Computed values

conversion of adsorbed NH₃ and adsorbed oxygen into adsorbed NH₂ and adsorbed OH on W(110) by harmonic transition-state theory on rev-vdW-DF2 (remark: this method missed its lab check on barriers) -> log10(k_rev/s⁻¹) at 300 °C, per site at unit coverages 8.5
Zr₂Al₂O₇ glass, one He atom, most favorable site in one cell, center to nearest glass atom 2.29 Å before insertion, shortest contact after insertion 2.38 Å for He–O by r²SCAN+rVV10 (remark: not checked against measurements; a learned potential made the glass) -> E_sol (vs. free gas, < 0 if bound) 0.21 eV, zero-point vibrational energy (ZPVE) correction to the solution energy 0.05 eV
the reaction CH3NH* → CH3N* + H* on Al/Co-terminated CoAl(110) by rev-vdW-DF2 (remark: not checked against measurements) -> ΔE of reaction with adsorbates at infinite separation -0.80 eV
HfN (No. 225), shear displacement of 1/2[11̄0] across the (110) slip plane, 2% biaxial compressive strain in the plane by PBEsol on r²SCAN geometries (remark: not checked against measurements) -> γus (normal relaxation only) 1500 mJ/m²